Calculated properties

When Rh2MgBaN2 (P4/mmm, #123) is calculated with WC, the minimum optical phonon frequency ω_min at the Γ point (imaginary modes negative) is -92.18 cm⁻¹. When AgSb2 (P-3m1, #164) is calculated with r²SCAN, the near-Fermi-level density of states (DOS, window half-width ≈ 0.2 eV) is 0.407 states/eV per atom, the directionally averaged bare plasma frequency is 7.128 eV, the intraband plasma frequency ω_p (E ∥ ab) is 7.288 eV, the ħω_p,c is 6.794 eV, the ρ_0λ averaged over transport directions is 11.53 10⁻¹⁶ Ω m² and the in-plane ρ_0 × λ (⊥ c) is 11.15 10⁻¹⁶ Ω m². We ran PBEsol on ZnGeTeO6 (P312) (remark: without LO-TO splitting) and found that its top zone-centre optical mode is 678 cm⁻¹. When Ga3AuMg3Ge2 (P-62m, #189) is calculated with PBEsol, the E_form is -0.3 eV atom⁻¹.